Calculated properties

With r2SCAN, we obtain for a Zn atom (neighbours O at 1.91, 1.95, 2.03 and 2.05 Å; H at 1.79 Å; nearest metal Ga at 3.05 Å; 1.79 Å from the defect) at interstitial H (charge 0; as H on metal; nearest metals Zn at 1.8 Å, Zn at 2.0 Å, In at 2.3 Å, Ga at 2.7 Å and Ga at 3.1 Å) in amorphous phase of InGaZnO4 (270 K/ps quench) (remark: a learned potential made the glass; this form is never the stable one in HSE06) a s-projected atomic spin population (PAW sphere) of -0.014 electrons, a p-orbital spin population in the atom's PAW sphere of -0.007 electrons and a d contribution to the atomic spin moment inside the PAW sphere of 0.074 electrons.